Calculated properties

Calculations on interstitial K in InAl3As4 in P-43m (an ordered alloy) with r2SCAN yield a r_min(K–Al), charge state q = +1 of 2.76 angstrom.